Calculated properties

Compound; Space group; Functional; Softest optical mode frequency at q = 0 (negative if unstable) [cm⁻¹]
CoPt₂Ge₄; C2/m; SevenNet-l3i5 (machine-learned potential); 56.81